Simulation summary

| Crystal | Space group | System | Functional | Remark | Result |
|---|---|---|---|---|---|
| native copper oxide modeled as Cu2O(100) with 5.6 bridging OH nm⁻² | - | reaction O-H* + CoCp2 → O-Co(C5H5)* + CpH (CoCp2 = bis(cyclopentadienyl)cobalt), surface cell area 1.43 nm², p = 10 Pa | transition-state theory on optB88-vdW//r²SCAN+rVV10 | r2SCAN+rVV10 missed its lab check on sticking probabilities; a spin crossing wasn't calculated | Arrhenius Ea of the reaction from the adsorbed state at 250 °C 1.15 eV; log10 of the surface reaction rate constant relative to the adsorbed state, k in s⁻¹, T = 250 °C 0.5; log10 of the reverse rate constant in s⁻¹ at 250 °C 8.1; log10 γ (γ = reaction probability per collision) at 250 °C -9.6 |
| methylated amorphous SiO2 as a model for SiOCH, with 2.8 Si–CH3 nm⁻² and 1.4 OH nm⁻² | - | reaction C4H10O3P* + H2O → BuPO3H2 + OH* at a full inhibitor layer of butylphosphonic acid (bound by BuPO3H2 + OH* → PC4H10O3* + H2O; 0.7 per nm²), surface cell area 1.45 nm², p = 10 Pa | transition-state theory on rev-vdW-DF2//r²SCAN+rVV10 | r2SCAN+rVV10 missed its lab check on layers' densities and losses; one patch of a glass that a learned potential made; the adsorbed product is no minimum; the products lie above the transition state; the saddle covers only an earlier part of the step; the slab may have a lower form | log10 of the net rate per site in s⁻¹ at 150 °C, for this reaction in the absence of competing ones -1.2; log10 of the net rate per site in s⁻¹ at 250 °C, for this reaction in the absence of competing ones -0.9; log10 of the net rate per site in s⁻¹ at 350 °C, for this reaction in the absence of competing ones -0.6; log10 of the net rate per site in s⁻¹ at 450 °C, for this reaction in the absence of competing ones -0.4 |
| gas-phase reaction TeH(iPr) → TeH2 + propene | - | - | ωB97M-V//PBE0-D3(BJ) | not checked against measurements; spin-contaminated | enthalpy of activation at 298 K (one step) 206.1 kJ mol⁻¹; Gibbs free energy of activation at 298 K and 1 bar (one step) 197 kJ mol⁻¹; Gibbs free energy of activation at 500 K and 1 bar (one step) 193 kJ mol⁻¹; Gibbs free energy of activation at 700 K and 1 bar (one step) 189 kJ mol⁻¹ |
| dissociative ionization of gaseous GeCl3(O2CH) to GeCl3⁺ + O2CH + 2e⁻ by electron impact | - | - | B2GP-PLYP-D3(BJ)//ωB97X-D3(BJ) | not checked against measurements | Eth (thermochemical, 0 K) 12.46 eV |
| regular Si-O bond near the interface of SiO2 on the polar faces of GaN | - | 1.3 Å into the amorphous SiO2 from interface 1, the Ga face, (0001), of GaN against SiO2, total charge 0, reaction: Si-O + HF → Si-F + H-O | r²SCAN | one path at one site in one model; not checked against measurements | energy change from the isolated neutral site and gaseous HF to the initial state -0.77 eV; ETS − E(site⁰) − E(HF, gas) 1.20 eV; energy of the reaction-path end point relative to the neutral site and HF at infinite separation -1.08 eV |
| CH(ads) → C(ads) + H(ads) on NiSi(111) with Ni/Si termination | - | - | harmonic transition-state theory on rev-vdW-DF2 | this method missed its lab check on barriers | 200 °C forward rate constant, log10(k/s⁻¹) -4.0; 300 °C forward rate constant, log10(k/s⁻¹) -1.0; 400 °C forward rate constant, log10(k/s⁻¹) 1.2 |
| RuHCl3(ads) → RuCl3(ads) + H(ads) on the Ru(0001) surface | - | - | rev-vdW-DF2 | this method missed its lab check | Ea from the adsorbed reactant 0.46 eV |
| W in place of one Mo atom 4.6 Å below the Si-terminated hexagonal MoSi2(10-11) surface | - | - | rev-vdW-DF2 | - | W height above the topmost atoms of the clean surface -4.56 Å; off-center displacement of W 0.00 Å; r(W–nearest Si) 2.55 Å; Bader net atomic charge Q(W) 0.12 e; largest host-lattice atomic displacement u_max 0.01 Å |
| amorphous In2O3 | - | In atom (neighbours O at 2.06, 2.14 and 2.17 Å; H at 1.78 and 2.20 Å; nearest metal In at 3.35 Å; 1.78 Å from the defect) at an O vacancy holding two H (charge 0; as two H on metals; the missing O was bonded to 4 In; nearest metals In at 2.0 Å, In at 2.1 Å, In at 2.9 Å, In at 3.2 Å and In at 3.6 Å) | r²SCAN | not checked against measurements; a learned potential made the glass; the structure isn't a minimum in HSE06; with the core hole its sign may differ | In 1s BE shift (initial state only) vs. mean In BE of the defect-free film 0.62 eV; initial-state contribution to the In 1s binding energy shift, referenced to the same atom with no defect present 0.23 eV |
| monoclinic HfO2 | P21/c | interstitial Ag, net spin 0 μB at charge +3 and 1 μB at charge +2 | HISS | such values missed their lab check | emission FWHM at 0 K for electron capture in charge state +3 0.65 eV |
| HBr adsorbed on the bare (111) facet of Al | - | 0.91 intact molecules per nm² | r²SCAN+rVV10 | at best metastable, as a reacted form is lower in r2SCAN+rVV10 | shortest adsorbate-surface H(ads)···Al(surf) contact (non-bonded) 2.79 Å; largest adsorption-induced change in Br-H bond length 0.034 Å |
| Al2O3 on the As-terminated (001) face of In0.5Ga0.5As | - | O atom (bonded to 3 Al at 1.77 to 1.90 Å; 1.6 Å into the amorphous Al2O3 from the interface) in a stack | r²SCAN ΔSCF on HSE06 geometries | atoms' shifts narrowly missed their lab check; one small model of the interface; the alloy is an ordered stand-in | O 1s core-electron binding energy shift (ΔCEBE), with the a-Al2O3 interior average set to zero -0.55 eV |